Computed values

In3O4 (310) (No. 227)
functional: r²SCAN+rVV10
surface energy σ: 0.7 J m⁻²

Cu2O(SeO3) (No. 12)
functional: r²SCAN+U
theoretical density: 4.36 g/cm³
formation energy with respect to competing phases: 65 meV per atom

Sr2HgAs2 (021) (No. 36)
functional: r²SCAN+rVV10
remark: may be polar
surface energy σ: 0.8 J m⁻²

In3AsP2 (No. 44), wavelength: 670, thickness: 2000, diameter: 20, bias: 3, gap: HSE06, bands: semilocal, electron mobility: 15000
functional: HSE06, with r²SCAN's spin-orbit correction
remark: with an input set by hand
computed absorber energy bandgap (E_g) in the photodiode: 0.93 eV

WC-type MoN (P-6m2)
functional: r²SCAN+rVV10
bulk modulus B: 378 GPa
lab value: MoN (δ, hexagonal): bulk modulus 345 GPa

Ga2SiS (No. 122)
functional: DFT (r2SCAN)
atomic volume: 22 Å³/atom

Li2Cd3GeTe3SeS2 (No. 1), bands: hse06, direction: fastest, kelvin: 300, field: 100, length: 50
functional: ensemble Monte Carlo (on r²SCAN's valleys corrected by HSE06)
maximum of the electron velocity–field curve: 0.99 10⁷ cm/s
E-field to attain 90% of max. electron velocity: 91 kV/cm
electron velocity roll-off from the peak field E_p to 2E_p: 13 %
electron drift velocity v_d at E = 100 kV/cm: 0.93 10⁷ cm/s
average electron energy at 100 kV/cm: 0.118 eV
average electron transit velocity for the first 50 nm traveled in a 100 kV/cm field: 0.94 10⁷ cm/s

Ce2Ta3Nb3Se6S6 (No. 189)
functional: DFT (r2SCAN)
theoretical density: 6.59 g/cm³
formation energy with respect to competing phases: 28 meV per atom
cohesive energy (E_coh): 5.62 eV/atom

MgTa3N4 (P-3m1), (01-11) surface
functional: DFT (r2SCAN)
vacuum work function: 3.9 eV

YZrSi2O3N3 (No. 9)
functional: hybrid DFT (HSE06)
computed direct band gap: 4.40 eV
computed E_g (with SOC): 4.24 eV

NaCaI3 (No. 70)
functional: G0W0 with spin-orbit coupling
computed E_gap: 6.0 eV

1T-TiTe2
functional: r²SCAN+D4
elastic shear modulus: 19 GPa
Young's modulus: 46 GPa